Within MACE-MPA-0 (machine-learned potential), In₂AlNP₂ (space group P3m1) is found to have a bulk modulus of 82 GPa. Within DFT-PBEsol, SiGe (space group Cm) (biaxial ε_∥ = -3%, (010) plane) is found to have a mean in-plane stress, positive in tension of -5.625 GPa. Within DFT-PBE, LiMgAs (space group F-43m) is found to have a static dielectric constant of 13. WMoSi₄ (space group P2) was studied in DFT-PBEsol, where its formation energy equals -0.5 eV/atom. Within DFT-PBEsol, K₃TaNb₂O₉ (space group Cmmm) (biaxial ε_∥ = +1.6%, (001) plane) is found to have an energy relative to the unstrained cell of 8.769 meV/atom and a mean in-plane stress, positive in tension of 6.992 GPa. Within DFT-PBEsol, ZrTi₂N₃ (space group Immm) (biaxial ε_∥ = -0.5%, (001) plane) is found to have a density of states within about 0.2 eV of the Fermi level of 0.407 states/eV per atom, an energy relative to the unstrained cell of 0.998 meV/atom and a mean in-plane stress, positive in tension of -2.895 GPa. Within PET-OMat-S (machine-learned potential), Ni₂Cu₂In₃Sn (space group Pmm2) (remark: without LO-TO splitting) is found to have a highest zone-center phonon of 210 cm-1. Within PBE+D3(BJ), InCuO (space group C2/c) (at 8 GPa) (remark: doubtful: it relaxed to a cell whose proportions differ from the given one's by over 8%) is found to have a calculated band gap of 0.0 eV. HfTa₂C₃ (space group P3̄m1) (-1.5% [11̄00] uniaxial strain) was studied in SevenNet-0 (machine-learned potential), where its energy relative to the unstrained cell equals 2.402 meV/atom and its uniaxial stress, positive in tension equals -4.382 GPa. GeSiS4 (space group I-4) (+1.2% uniaxial strain along [110]) was studied in WC, where its electron effective mass equals 0.65 m_e. Cd4SeTe3 (space group R3m) (+1% biaxial strain in the (10-10) plane) was studied in optB88-vdW, where its energy relative to the unstrained cell equals 1.157 meV/atom and its mean in-plane stress, positive in tension equals 0.526 GPa. YGa₂N₃ (space group Immm) was studied in DFT-PBE (remark: without LO-TO splitting), where its highest zone-center phonon equals 574 cm-1. Within DFT-PBE, Li₂V₃NbO₈ (space group R3̄m) is found to have a magnetic moment of 0.4 μB/atom. h-boron nitride (space group P6₃/mmc) (P = 0.5 GPa) was studied in DFT-PBE (remark: doubtful), where its hole mass (harmonic mean over directions) equals 0.935 m_e. Within PBE+D3(BJ), Al₄TeSe₂S (space group P3m1) is found to have a static dielectric constant of 9. FeNiB (space group Ima2) (-2.4% [010] uniaxial strain) was studied in DFT-PBEsol, where its density of states within about 0.2 eV of the Fermi level equals 0.787 states/eV per atom, its spin polarisation near the Fermi level equals -34.19 %, its largest spin moment on one atom equals 1.760 μB, its energy relative to the unstrained cell equals 5.150 meV/atom and its uniaxial stress, positive in tension equals -7.999 GPa.